Calculated properties

Within GGA-PBEsol, Ru$_{2}$Cr(10$\bar{1}$0) [P6$_{3}$/mmc, no. 194] (film 3.6 angstroms in thickness) is found to have a workfunction of 4.26 eV. A Ge atom occupying a Sb lattice site (GeSb) (site 2 of 4) in a sheet of In$_{2}$Sb$_{4}$Se$_{4}$Te$_{5}$ (substitution level 1/8) was studied in GGA-PBEsol, where its workfunction equals 5.16 eV. Within HSE, a Ti atom occupying a Mn lattice site (TiMn) in a sheet of MnAsSe$_{4}$ (25% Ti doping) (remark: doubtful: this k-mesh is coarse for a metal) is found to have a workfunction of 5.52 eV. ZrB$_{12}$(001) [Fm$\bar{3}$m, no. 225] (film 7.4 angstroms in thickness) was studied in r²SCAN, where its workfunction equals 5.52 eV. ordered Hf$_{0.8}$Zr$_{0.2}$C(110) [I4/mmm, no. 139] (film 4.6 angstroms in thickness) was studied in r²SCAN, where its workfunction equals 2.94 eV. InAuPdLa(11$\bar{2}$0) [R3m, no. 160] (film 9.4 angstroms in thickness) was studied in optB86b-vdW, where its workfunction equals 3.87 eV. Within r²SCAN, the (110) surface of TaMo [I4/mmm] (8.0 Å film) is found to have a workfunction of 3.96 eV. Within GGA-PBEsol, In$_{4}$BaGe$_{2}$(001) [P4$_{2}$/mnm, no. 136] (film 4.5 angstroms in thickness) (remark: doubtful) is found to have a workfunction of 3.55 eV. Co$_{3}$Si(100) [Cmcm, no. 63] (film 9.3 angstroms in thickness) was studied in BLYP, where its workfunction equals 4.11 eV. Zn$_{4}$CoHf$_{5}$(110) [P4/mmm, no. 123] (film 9.1 angstroms in thickness) was studied in GGA-PBEsol, where its workfunction equals 4.33 eV. Within GGA-PBEsol, HfSi$_{2}$C$_{3}$(100) [Imm2, no. 44] (film 4.8 angstroms in thickness) is found to have a workfunction of 4.31 eV. Mo$_{2}$Ta$_{2}$C$_{3}$(010) [C2/m, no. 12] (film 6.2 angstroms in thickness) was studied in r2SCAN+D3(BJ), where its workfunction equals 3.89 eV. ZnMg$_{2}$Si(010) [Amm2, no. 38] (film 11.7 angstroms in thickness) was studied in r²SCAN, where its workfunction equals 3.96 eV. The (100) surface of Ca6AgGa5 [Cmmm] (7.7 Å film) was studied in HSE (remark: doubtful: the cells may differ in a second way, such as a distortion that only some of them made, so their differences needn't come from the stated change), where its workfunction equals 3.41 eV. Within r²SCAN, PtFe$_{2}$(001) [I4$_{1}$/amd, no. 141] (film 5.6 angstroms in thickness) is found to have a workfunction of 4.50 eV. In$_{3}$Te(110) [P4/mmm, no. 123] (film 13.9 angstroms in thickness) was studied in GGA-PBEsol, where its workfunction equals 4.08 eV. Within DFT-LDA, Al$_{4}$NiYGe$_{2}$(11$\bar{2}$0) [R$\bar{3}$m, no. 166] (film 10.2 angstroms in thickness) is found to have a workfunction of 4.22 eV. A (110) film of ZnAl3 (about 8 Å thick ({100} on the underlying cubic axes), with Ga for the outermost Al) was studied in HSE, where its workfunction equals 4.50 eV. Within GGA-PBEsol, a (11$\bar{2}$0)-oriented film of SnAuNiSb (~10 Å thick, indexed on the ordered crystal's axes, outermost Sn replaced by In) is found to have a workfunction of 4.57 eV. Al$_{5}$Ag(10$\bar{1}$0) [P$\bar{3}$m1, no. 164] (film 12.4 angstroms in thickness) was studied in GGA-PBEsol, where its workfunction equals 4.32 eV. Within OFR2, a (110)-oriented film of Pd$_{4}$Nb$_{5}$As$_{4}$ (with a thickness of about 7 Å) is found to have a workfunction of 4.11 eV. GaRhV$_{2}$(100) [I4/mmm, no. 139] (film 8.2 angstroms in thickness) was studied in GGA-PBEsol, where its workfunction equals 4.70 eV. Within HSE, PdMn$_{2}$Hf$_{3}$(110) [P4/mmm, no. 123] (film 9.0 angstroms in thickness) is found to have a workfunction of 4.09 eV. VTi(001) [P4/nmm, no. 129] (film 6.4 angstroms in thickness) was studied in TM (remark: doubtful: the cell isn't fully relaxed), where its workfunction equals 3.52 eV. Within r²SCAN, a (100)-oriented film of Au$_{4}$BaAs$_{2}$ (approximately 12 Å thick, indexed in the unit cell of the ordered structure) is found to have a workfunction of 3.71 eV. Within WC, the (0001) surface of MgCu2Zn4 [R-3m] (12.4 Å film) is found to have a workfunction of 3.67 eV. Zn$_{2}$AgPt$_{2}$(100) [P4/mbm, no. 127] (film 3.7 angstroms in thickness) was studied in r2SCAN+SOC, where its workfunction equals 4.83 eV. K$_{3}$Sb$_{2}$(110) [C2/c, no. 15] (film 19.3 angstroms in thickness) was studied in r2SCAN+rVV10, where its workfunction equals 1.92 eV. Within GGA-PBEsol, the (010) surface of Sc6ZnSe5 [C2/m] (5.7 Å film) is found to have a workfunction of 3.26 eV. Within r2SCAN+rVV10, Ni$_{5}$As(110) [C2/m, no. 12] (film 8.1 angstroms in thickness) is found to have a workfunction of 5.03 eV. Within vdW-DF3-opt2, a (001)-oriented film of ordered LaP$_{0.8}$As$_{0.2}$ (thickness ≈ 11 Å, indexed as {110} in the underlying cubic cell) is found to have a workfunction of 3.56 eV. Within HSE, Nb$_{2}$HfSb(001) [Cmcm, no. 63] (film 3.6 angstroms in thickness) is found to have a workfunction of 3.53 eV.